Compound; Symmetry; Case; Theory; Result
Ti3P-type Ta3Si; -; -; r2SCAN meta-GGA; "resistivity–mean free path product 38.6 10⁻¹⁶ Ω m²; best-axis ρλ product 35.1 10⁻¹⁶ Ω m²; resistivity scaling figure of merit ρ_0 × λ (worst axis) 40.6 10⁻¹⁶ Ω m²; signed spin polarisation of the current (majority +, minority −) 0.00 %"
tetragonal BaTiO3; P4mm; (211) surface; r2SCAN meta-GGA; surface energy 1.02 J/m²
Nb4W2Mo3; P-3m1, trigonal; (01-12) face; r2SCAN meta-GGA; WF 4.30 eV
Mg3N2; Pn-3m; -; r2SCAN meta-GGA; volume per atom 12.5 Å³ per atom
Ca4Al2Si2O11; R-3c, rhombohedral; -; DD-RSH-CAM; theoretical electronic band gap 8.37 eV
PdSiS3; C2/m, monoclinic; -; r2SCAN meta-GGA; volume per atom 22.2 Å³ per atom
HfPtAu; P4/nmm, tetragonal; (112) face; r2SCAN meta-GGA; surface energy 1.84 J/m²
Ca4Cu; Cmcm, orthorhombic; -; DFT (PBEsol); incompressibility 22 GPa